TASK predicts that a V_O defect in the vicinity of the interface between Al2O3 and the In-terminated (001) surface of InP (3.5 Å into the amorphous Al2O3 from interface 1, the upper cation-terminated (001) face of InP against Al2O3, at a site bonded to 3 Al) (remark: one site in one model; includes a wider rearrangement of the stack; a lower structure may be missing; the same calculation in HSE06 missed its lab check) has a defect transition level (+2/0) above EV of InP of 1.70 eV.